First-principles data

| crystal | system | method | remark | desorption energy (E_des) of the etch product [eV] |
|---|---|---|---|---|
| amorphous form of AlF3 | reaction Al(CO)* + 3 F* → Al vacancy + AlF3(CO)(g) at a top Al atom (originally bonded to 5 F), A = 1.39 nm² per surface cell | HSE06-D3(BJ)//r2SCAN+rVV10 | not checked against measurements; a state may be metastable; one site of one small amorphous model | 3.36 |
| fluorinated m-HfO2(-111) with 18.3 F/nm² | reaction Hf(N2H4)2* + 4 F* → Hf vacancy + HfF4(N2H4)2(g) at a top Hf atom (originally bonded to 6 F; already out on the surface, 6.3 Å from its lattice site), with surface reconstruction, 1.31 nm² surface cell | HSE06-D3(BJ)//r2SCAN+rVV10 | not checked against measurements; the surface has many rebuilt forms, and lower ones may exist; the surface is metastable, as it has a lower form | 3.50 |